formula; symmetry; functional; volume-normalized absorption cross section of a small nanosphere in water (400–700 nm) [μm²/μm³]; volume-normalized absorption cross section of a small nanosphere in water (700–1350 nm) [μm²/μm³]
La6AgIn5; Cmmm; DFT-r2SCAN; 19; 4.6